Calculated properties

Q: What does HSE06 on r2SCAN geometries give for an O atom (bonded to 1 In, 1 Ga and 1 Zn; to 2 In and 1 Ga without the defect; 3.28 Å from the defect) at an O vacancy holding one H (charge -1; as H on metal; the missing O was bonded to 1 In and 3 Zn; nearest metals Zn at 1.7 Å, Zn at 1.9 Å, Zn at 2.6 Å, In at 3.1 Å and Ga at 3.3 Å) in amorphous InGaZnO4 (a-InGaZnO4) (remark: such values missed their lab check; a learned potential made the glass; metals trap two of the electrons, and in HSE06 such forms are almost never as stable as charge +1)?
A: The C_Q (e²qQ/h) of ¹⁷O is -4.14 MHz.